Calculated properties

Cd2InSn in No. 11, in the unit cell of Ag2InSn | DFT (LDA) | calculated band gap 0.0 eV
TaWAl10 in No. 149 | PET-OMat-S (machine-learned potential) | atomic volume 16 Å3/atom
Ni9AuPb2 in P4/mmm | SevenNet-l3i5 (machine-learned potential) | compression modulus 154 GPa
Ir8Li3MgGe4 in No. 139 | PET-OMAD-S (machine-learned potential) | atomic volume 13 Å3/atom
NiCo6Al in No. 123 | hybrid DFT (HSE06) | calculated band gap 0.0 eV
CrIr2 in No. 139, in the unit cell of CrPt2 | DFT-PBEsol | total magnetic moment per atom 0.0 Bohr magnetons per atom
ordered ReOBr0.5Cl1.5 in No. 5 | r2SCAN+rVV10 | ⟨dNN⟩ (Re site, 2-fold coordination) 1.858 Å
C54 TiSi2 in Fddd | hybrid DFT (HSE06) | electronic DOS in a window of about ±0.2 eV centered on the Fermi energy 0.267 states/eV per atom
Sb2SO5 in No. 8, at a pressure of 5 GPa | HSE06+BSE | lowest direct exciton binding energy 0.439 eV | first bright exciton energy EX 3.610 eV | index of refraction n at a wavelength of 589 nm accounting for electron-hole attraction 2.469
Fe4Ni3 in I4/mmm, -3.6% uniaxial strain along [001] | SCAN+rVV10 | electronic DOS in a window of about ±0.2 eV centered on the Fermi energy 0.829 states/eV per atom | spin polarization around the Fermi energy -67.56 % | largest atomic spin magnetic moment 2.847 μ_B
La4IrRh3Au2 in No. 8 | vdW-DF3-opt1 | electronic DOS in a window of about ±0.2 eV centered on the Fermi energy 0.697 states/eV per atom
L10 VRh, +2.25% [110]/[001] shear strain | SCAN+rVV10 | electronic DOS in a window of about ±0.2 eV centered on the Fermi energy 1.008 states/eV per atom | average Fermi velocity 4.559 10⁵ m/s | strain energy 2.373 meV/atom | τ 2.588 GPa
ordered GaTe0.125Se0.5S0.375 in No. 156, at a pressure of 2 GPa | HSE06+D3 | calculated band gap 1.0 eV
Al3Ga4N4P3 in Imm2, +4.5% uniaxial strain along [010] | rev-vdW-DF2 | atomic volume 15 Å3/atom
Hf2PtNiSi2 in No. 160 | RPA@r2SCAN | formation energy from the elements -0.8 eV per atom
bcc palladium | DFT (r2SCAN) | electronic DOS in a window of about ±0.2 eV centered on the Fermi energy 1.224 states/eV per atom | average Fermi velocity 4.927 10⁵ m/s